Relaxed structures from a DFT study of interstitial Cu at the P core of the Lomer edge dislocation in InP (F-43m)

They can include metastable forms and reference structures, such as a clean host or a free molecule. Learned potentials proposed many of the starting structures, and made any amorphous part.

The defect in the dipole's cell (CuIn280P280, charge -1), relaxed in r2SCAN:
561
Lattice="20.6708 -20.9767 -2.0937 20.6722 20.9767 2.0832 0 0 16.707" pbc="T T T"
In 20.668 -18.739 -0.024
P 18.713 -17.176 -0.034
P 22.849 -17.217 -0.038
In 25.448 -12.733 0.035
In 17.218 -12.62 0
In 13.178 -12.484 -0.035
P 27.602 -11.303 0.012
P 19.293 -11.166 0.009
P 23.405 -11.184 0.024
P 11.066 -11.118 -0.016
P 15.241 -11.077 -0.002
In 8.956 -6.916 -0.005
In 13.096 -6.907 -0.007
In 17.189 -6.815 -0.007
In 21.205 -6.719 -0.004
In 25.367 -6.711 -0.003
In 29.583 -6.653 -0.004
In 33.789 -6.673 -0.005
P 11.022 -5.527 -0.005
P 6.935 -5.431 -0.005
P 15.11 -5.418 -0.006
P 19.126 -5.21 -0.005
P 23.242 -5.206 -0.005
P 27.425 -5.159 -0.005
P 35.947 -5.205 -0.005
P 31.682 -5.078 -0.002
In 9.63 -1.213 -0.004
In 12.373 -1.209 -0.005
In 5.672 -0.83 -0.003
In 16.315 -0.833 -0.006
In 20.479 -0.753 -0.007
In 1.484 -0.741 -0.021
In 24.694 -0.721 -0.009
In 28.98 -0.636 -0.012
In 21.322 -12.672 0.052
In 38.529 -0.864 0.099
In 34.294 -0.755 0.059
P 40.702 0.627 0.117
P 36.478 0.661 0.127
P 20.216 -20.201 2.076
In 23.115 -15.774 2.072
In 19.007 -15.736 2.072
P 25.278 -14.294 2.081
P 21.115 -14.223 2.082
P 17.128 -14.065 2.083
In 27.565 -9.77 2.097
In 11.044 -9.704 2.072
In 15.22 -9.678 2.087
In 19.297 -9.722 2.092
In 23.385 -9.703 2.107
P 8.942 -8.33 2.08
P 13.124 -8.309 2.084
P 17.269 -8.228 2.087
P 21.318 -8.187 2.09
P 25.476 -8.215 2.094
P 29.636 -8.197 2.09
In 11.015 -4.118 2.083
In 7.056 -4.011 2.084
In 14.972 -3.999 2.081
In 18.894 -3.745 2.081
In 23.018 -3.718 2.08
In 36.067 -3.735 2.114
In 27.268 -3.643 2.079
In 31.661 -3.552 2.104
P 9.063 -2.57 2.085
P 12.962 -2.562 2.081
P 5.24 -2.278 2.086
P 16.783 -2.264 2.083
P 20.881 -2.205 2.082
P 25.052 -2.191 2.08
P 33.956 -2.2 2.141
P 29.369 -2.107 2.08
In 8.48 2.01 2.081
In 13.535 2.014 2.083
In 4.176 2.199 2.079
In 17.839 2.187 2.083
In 22.025 2.221 2.082
In 37.258 2.223 2.064
In 26.122 2.258 2.081
In 33.488 2.735 2.056
In 29.933 2.77 2.08
P 11.018 3.207 2.083
P 6.443 3.621 2.08
P 15.59 3.611 2.084
P 19.866 3.719 2.083
P 24.003 3.77 2.082
P 27.825 4.081 2.082
P 35.586 4.069 2.072
P 31.722 4.467 2.075
In 8.96 8.015 2.09
In 13.113 8.005 2.085
In 17.334 8.169 2.083
In 21.473 8.202 2.081
In 25.531 8.333 2.081
In 29.619 8.522 2.071
P 11.038 9.603 2.087
P 15.174 9.62 2.084
P 19.384 9.708 2.082
P 23.452 9.774 2.08
P 27.514 9.873 2.077
In 25.528 14.15 2.08
In 17.351 14.232 2.087
In 21.51 14.238 2.079
P 19.467 15.744 2.081
P 23.585 15.75 2.08
P 38.277 -2.325 2.168
In 20.697 -18.765 4.171
P 18.737 -17.194 4.171
P 22.851 -17.245 4.17
In 21.264 -12.756 4.171
In 25.39 -12.791 4.169
In 17.218 -12.635 4.172
In 13.15 -12.448 4.173
P 27.553 -11.342 4.167
P 19.287 -11.179 4.172
P 23.35 -11.236 4.17
P 11.041 -11.093 4.173
P 15.241 -11.085 4.172
In 8.961 -6.925 4.173
In 13.089 -6.904 4.173
In 17.182 -6.805 4.172
In 21.2 -6.706 4.171
In 25.372 -6.692 4.171
In 29.584 -6.652 4.178
In 33.791 -6.689 4.18
P 11.019 -5.524 4.173
P 6.942 -5.436 4.173
P 15.103 -5.413 4.172
P 19.121 -5.202 4.171
P 23.242 -5.198 4.17
P 35.955 -5.233 4.196
P 27.433 -5.149 4.17
P 31.688 -5.089 4.188
In 9.643 -1.217 4.173
In 12.383 -1.215 4.173
In 1.547 -0.766 4.168
In 5.705 -0.84 4.173
In 16.317 -0.834 4.172
In 20.481 -0.754 4.171
In 38.692 -0.753 4.174
In 24.698 -0.722 4.17
In 34.418 -0.66 4.169
In 28.986 -0.639 4.169
P 7.922 0.62 4.174
P 14.104 0.625 4.172
P 3.735 0.744 4.17
P 18.293 0.744 4.171
P 22.494 0.776 4.171
P 26.716 0.836 4.17
P 36.691 0.819 4.175
P 30.594 1.383 4.166
P 32.828 1.377 4.166
In 11.018 4.801 4.171
In 6.642 5.11 4.171
In 15.397 5.102 4.171
In 19.605 5.193 4.171
In 23.732 5.237 4.17
In 27.718 5.513 4.171
In 35.712 5.503 4.161
In 31.721 5.822 4.163
P 8.917 6.441 4.172
P 13.127 6.436 4.171
P 17.445 6.659 4.17
P 21.62 6.725 4.169
P 25.617 6.899 4.169
P 29.615 7.136 4.167
P 33.822 7.137 4.165
In 11.024 11.16 4.177
In 15.173 11.166 4.174
In 19.364 11.21 4.171
In 23.433 11.223 4.167
In 27.515 11.281 4.165
P 13.095 12.75 4.176
P 17.27 12.705 4.172
P 25.459 12.722 4.167
P 21.411 12.752 4.167
In 19.694 17.208 4.186
In 23.799 17.218 4.17
P 21.811 18.754 4.164
In 27.559 -9.778 6.241
In 23.383 -9.704 6.234
P 25.474 -8.217 6.246
P 29.63 -8.212 6.25
P 20.216 -20.202 6.266
In 23.114 -15.774 6.268
In 19.007 -15.736 6.27
P 25.278 -14.294 6.257
P 21.115 -14.223 6.259
P 17.128 -14.065 6.261
In 11.045 -9.704 6.274
In 15.221 -9.678 6.258
In 19.296 -9.722 6.252
P 8.944 -8.329 6.268
P 13.125 -8.309 6.261
P 17.269 -8.227 6.257
P 21.317 -8.187 6.252
In 11.018 -4.118 6.264
In 7.062 -4.013 6.261
In 14.975 -4.001 6.263
In 18.896 -3.745 6.262
In 23.022 -3.718 6.26
In 36.122 -3.685 6.256
In 27.277 -3.644 6.26
In 31.703 -3.52 6.258
P 9.067 -2.569 6.263
P 12.966 -2.564 6.263
P 5.249 -2.278 6.263
P 16.785 -2.264 6.261
P 20.884 -2.205 6.261
P 25.058 -2.192 6.26
P 38.339 -2.232 6.255
P 29.382 -2.106 6.259
P 34.028 -2.13 6.256
In 8.487 2.013 6.263
In 13.536 2.014 6.261
In 4.193 2.187 6.264
In 17.839 2.188 6.26
In 22.026 2.221 6.259
In 37.303 2.245 6.255
In 26.122 2.258 6.259
In 29.939 2.763 6.257
In 33.493 2.757 6.257
P 11.017 3.208 6.262
P 6.446 3.618 6.263
P 15.589 3.611 6.261
P 19.866 3.719 6.26
P 24.003 3.771 6.259
P 27.831 4.077 6.258
P 35.599 4.071 6.256
P 31.717 4.474 6.257
In 8.937 8.005 6.261
In 13.102 7.999 6.26
In 17.33 8.165 6.259
In 21.47 8.2 6.258
In 25.527 8.334 6.256
In 29.607 8.527 6.257
P 11.02 9.591 6.259
P 15.167 9.612 6.259
P 19.381 9.703 6.257
P 23.449 9.773 6.255
P 27.505 9.879 6.257
In 25.536 14.145 6.258
In 17.364 14.215 6.267
In 21.528 14.219 6.264
P 19.486 15.718 6.271
P 23.593 15.745 6.259
In 21.321 -12.673 8.29
In 25.446 -12.736 8.305
In 17.218 -12.62 8.345
P 27.6 -11.307 8.328
P 19.293 -11.166 8.334
P 23.404 -11.185 8.317
P 15.241 -11.076 8.347
In 21.206 -6.719 8.346
In 25.367 -6.711 8.342
In 29.578 -6.661 8.333
In 33.79 -6.69 8.332
P 19.127 -5.21 8.348
P 23.243 -5.205 8.346
P 27.426 -5.16 8.344
P 35.954 -5.234 8.316
P 31.683 -5.095 8.325
In 16.317 -0.833 8.35
In 20.481 -0.753 8.349
In 38.691 -0.754 8.336
In 24.698 -0.722 8.348
In 34.418 -0.661 8.344
In 28.986 -0.639 8.347
P 18.294 0.745 8.348
P 22.494 0.777 8.348
P 26.715 0.837 8.348
P 36.691 0.819 8.335
P 30.594 1.383 8.348
P 32.828 1.377 8.348
In 15.397 5.102 8.349
In 19.606 5.194 8.348
In 23.732 5.237 8.348
In 27.718 5.515 8.344
P 17.446 6.659 8.349
P 21.621 6.726 8.348
P 25.616 6.901 8.345
P 29.615 7.136 8.348
P 33.822 7.137 8.348
In 11.019 11.147 8.348
In 15.175 11.156 8.349
In 19.369 11.2 8.349
In 23.442 11.213 8.348
In 27.519 11.28 8.35
P 13.09 12.728 8.349
P 17.274 12.689 8.349
P 21.419 12.736 8.348
P 25.462 12.72 8.348
In 19.702 17.22 8.348
In 23.811 17.213 8.347
P 21.825 18.755 8.347
In 20.668 -18.739 8.365
P 18.713 -17.176 8.376
P 22.849 -17.218 8.378
In 13.179 -12.484 8.381
P 11.066 -11.117 8.363
In 8.959 -6.915 8.354
In 13.098 -6.907 8.353
In 17.19 -6.815 8.351
P 11.025 -5.527 8.352
P 6.939 -5.431 8.353
P 15.111 -5.418 8.352
In 9.643 -1.216 8.351
In 12.383 -1.214 8.352
In 1.547 -0.766 8.36
In 5.705 -0.84 8.353
P 7.921 0.621 8.352
P 14.104 0.625 8.35
P 3.735 0.744 8.357
In 11.018 4.801 8.352
In 6.642 5.109 8.354
In 35.712 5.504 8.351
In 31.721 5.822 8.351
P 8.916 6.441 8.351
P 13.127 6.436 8.35
P 38.276 -2.325 10.342
In 19.184 -15.583 10.362
In 23.271 -15.643 10.396
P 25.403 -14.198 10.397
P 17.172 -14.057 10.42
P 21.26 -14.102 10.372
In 27.569 -9.775 10.428
In 11.047 -9.699 10.443
In 15.233 -9.686 10.444
In 19.311 -9.737 10.434
In 23.39 -9.719 10.429
P 8.944 -8.327 10.442
P 13.135 -8.314 10.441
P 17.283 -8.237 10.438
P 21.327 -8.196 10.434
P 25.478 -8.224 10.431
P 29.638 -8.2 10.429
In 11.018 -4.117 10.44
In 7.055 -4.007 10.442
In 14.975 -4 10.44
In 18.897 -3.749 10.437
In 23.02 -3.723 10.436
In 36.067 -3.735 10.397
In 27.267 -3.65 10.434
In 31.659 -3.556 10.408
P 9.065 -2.57 10.438
P 12.965 -2.562 10.442
P 5.239 -2.276 10.442
P 16.787 -2.266 10.438
P 20.883 -2.207 10.437
P 25.052 -2.194 10.436
P 33.953 -2.202 10.37
P 29.366 -2.111 10.434
In 8.479 2.01 10.444
In 13.536 2.015 10.439
In 4.176 2.199 10.448
In 17.84 2.188 10.437
In 22.026 2.222 10.436
In 37.258 2.223 10.446
In 26.121 2.259 10.436
In 29.932 2.771 10.434
P 11.018 3.207 10.441
P 6.443 3.621 10.446
P 15.591 3.611 10.438
P 19.867 3.72 10.437
P 24.003 3.771 10.436
P 27.825 4.082 10.432
P 35.586 4.069 10.44
P 31.722 4.467 10.439
In 8.958 8.01 10.436
In 13.113 8 10.439
In 17.336 8.165 10.439
In 21.476 8.199 10.438
In 25.534 8.332 10.437
In 29.62 8.522 10.444
P 11.036 9.596 10.439
P 15.175 9.613 10.44
P 19.387 9.703 10.44
P 23.455 9.771 10.439
P 27.515 9.873 10.439
In 25.535 14.147 10.435
In 17.363 14.215 10.431
In 21.528 14.219 10.432
P 19.485 15.719 10.425
P 23.592 15.746 10.437
In 33.488 2.735 10.457
In 38.528 -0.863 12.411
P 40.702 0.627 12.391
P 36.475 0.661 12.383
In 19.37 -19.319 12.525
Cu 20.979 -17.167 12.524
P 23.128 -16.979 12.524
P 18.838 -16.803 12.525
In 21.319 -12.716 12.525
In 25.448 -12.747 12.523
In 17.248 -12.647 12.526
In 13.178 -12.475 12.527
P 27.602 -11.308 12.523
P 19.311 -11.179 12.525
P 23.399 -11.205 12.524
P 11.067 -11.113 12.527
P 15.263 -11.097 12.526
In 8.957 -6.915 12.528
In 13.097 -6.905 12.527
In 17.192 -6.817 12.526
In 21.207 -6.723 12.524
In 25.37 -6.713 12.523
In 29.585 -6.654 12.521
In 33.79 -6.674 12.518
P 11.023 -5.526 12.528
P 6.936 -5.431 12.529
P 15.113 -5.419 12.527
P 19.13 -5.211 12.525
P 23.244 -5.208 12.524
P 27.426 -5.16 12.523
P 35.948 -5.205 12.517
P 31.683 -5.079 12.517
In 9.631 -1.213 12.527
In 12.374 -1.209 12.528
In 5.671 -0.828 12.531
In 16.316 -0.834 12.526
In 20.48 -0.755 12.525
In 34.292 -0.757 12.452
In 24.694 -0.723 12.525
In 28.979 -0.638 12.526
P 7.905 0.621 12.533
P 14.104 0.624 12.526
P 18.294 0.744 12.525
P 3.691 0.753 12.537
P 22.492 0.776 12.524
P 26.71 0.835 12.523
P 32.791 1.339 12.522
P 30.567 1.394 12.527
In 11.039 4.803 12.528
In 6.687 5.119 12.53
In 15.408 5.102 12.527
In 19.614 5.193 12.526
In 23.743 5.238 12.526
In 27.735 5.518 12.522
In 31.765 5.815 12.535
P 13.142 6.438 12.528
P 8.953 6.451 12.527
P 17.455 6.66 12.527
P 21.63 6.725 12.526
P 25.63 6.899 12.524
P 29.649 7.122 12.529
P 33.905 7.073 12.543
In 11.029 11.16 12.525
In 15.176 11.167 12.525
In 19.366 11.21 12.526
In 23.436 11.222 12.526
In 27.517 11.284 12.525
P 17.272 12.706 12.526
P 25.46 12.723 12.525
P 13.098 12.75 12.524
P 21.413 12.752 12.529
In 19.693 17.208 12.51
In 23.799 17.219 12.525
P 21.81 18.754 12.532
In 1.483 -0.74 12.55
In 35.813 5.415 12.586
P 17.172 -14.057 14.632
In 27.569 -9.774 14.617
In 11.046 -9.699 14.611
In 15.233 -9.686 14.608
In 19.311 -9.737 14.616
In 23.39 -9.719 14.618
P 8.943 -8.328 14.615
P 13.135 -8.314 14.613
P 17.282 -8.238 14.614
P 21.326 -8.196 14.615
P 25.477 -8.223 14.615
P 29.638 -8.198 14.613
In 11.014 -4.117 14.615
In 7.05 -4.005 14.616
In 14.972 -3.999 14.614
In 18.896 -3.749 14.613
In 23.019 -3.724 14.612
In 36.078 -3.692 14.61
In 27.269 -3.65 14.612
In 31.682 -3.536 14.611
P 9.061 -2.57 14.615
P 12.961 -2.562 14.615
P 5.232 -2.276 14.617
P 16.785 -2.266 14.614
P 20.883 -2.208 14.613
P 25.052 -2.195 14.612
P 33.963 -2.158 14.61
P 38.26 -2.229 14.609
P 29.369 -2.112 14.611
In 37.26 1.723 14.608
In 8.5 2.019 14.617
In 13.542 2.016 14.615
In 4.194 2.198 14.618
In 17.845 2.188 14.613
In 22.035 2.223 14.612
In 26.142 2.264 14.612
In 33.587 2.703 14.61
In 29.967 2.794 14.61
P 11.034 3.208 14.616
P 6.477 3.627 14.617
P 15.598 3.611 14.615
P 19.874 3.719 14.614
P 24.016 3.771 14.613
P 35.814 3.858 14.609
P 27.849 4.088 14.611
P 31.809 4.437 14.61
In 8.967 8.016 14.616
In 13.117 8.005 14.615
In 17.337 8.169 14.615
In 21.475 8.202 14.614
In 25.534 8.333 14.612
In 29.62 8.525 14.611
P 11.043 9.605 14.616
P 15.177 9.62 14.616
P 19.386 9.708 14.615
P 23.455 9.773 14.613
P 27.516 9.874 14.612
In 17.351 14.232 14.612
In 21.511 14.238 14.616
In 25.528 14.15 14.613
P 19.468 15.744 14.615
P 23.585 15.75 14.614
In 19.184 -15.583 14.688
In 23.272 -15.642 14.652
P 25.404 -14.197 14.65
P 21.26 -14.101 14.677
In 35.813 5.415 16.632
P 7.904 0.621 16.7
P 14.102 0.624 16.703
P 18.293 0.744 16.701
P 3.692 0.752 16.699
P 22.492 0.776 16.701
P 26.711 0.835 16.7
P 32.793 1.34 16.698
P 30.568 1.395 16.694
In 11.039 4.804 16.704
In 6.688 5.12 16.704
In 15.407 5.103 16.703
In 19.613 5.194 16.701
In 23.743 5.238 16.7
In 27.734 5.517 16.701
In 31.764 5.814 16.686
P 13.143 6.44 16.704
P 8.954 6.453 16.707
P 17.454 6.661 16.703
P 21.629 6.725 16.701
P 25.629 6.899 16.701
P 29.648 7.122 16.693
P 33.904 7.073 16.676
In 11.029 11.163 16.705
In 15.175 11.172 16.703
In 19.361 11.214 16.702
In 23.434 11.223 16.7
In 27.516 11.283 16.699
P 17.269 12.712 16.703
P 25.459 12.722 16.699
P 13.096 12.755 16.704
P 21.41 12.752 16.701
In 19.644 17.246 16.702
In 23.791 17.224 16.701
P 21.792 18.753 16.701
